Calculated properties

alpha-cristobalite SiO₂ (101) surface, single silanol coverage 4.9 /nm², reaction O-MoOCl3* + H2O → O-MoOCl2(OH)* + HCl (co-reactant's ligand exchange; following O-H* + MoOCl4 → O-MoOCl3* + HCl; the grafted Mo is bonded to one O of the surface), cell cross-section 1.63 nm² parallel to the surface | transition-state theory on ωB97M-V//r2SCAN+rVV10 (remark: r2SCAN+rVV10 missed its lab check on barriers; the products lie above the transition state) | base-10 logarithm of the per-site rate (s⁻¹, per free site) of barrier crossing from the gas at 1 Torr and 100 °C: 3.5 | base-10 logarithm of the per-site rate (s⁻¹, per free site) of barrier crossing from the gas at 1 Torr and 200 °C: 3.0 | base-10 logarithm of the per-site rate (s⁻¹, per free site) of barrier crossing from the gas at 1 Torr and 300 °C: 2.7 | base-10 logarithm of the per-site rate (s⁻¹, per free site) of barrier crossing from the gas at 1 Torr and 400 °C: 2.4 | lg(k/s⁻¹), adsorbed state → TS, at 100 °C: 3.6 | lg(k/s⁻¹), adsorbed state → TS, at 200 °C: 5.4